Computed values

With DFT (PBE), we obtain for Ag4Cu3Al [Pmm2] an average DOS within approximately ±0.2 eV of the Fermi level of 0.291 states/eV per atom.